DFT results

At the HSE level, a neutral native Ba interstitial in FeLaBaO₄ (I4mm) (35-atom supercell) shows a total spin moment ms of the cell of 23 μB and a maximum site-projected spin moment of 4.008 μB.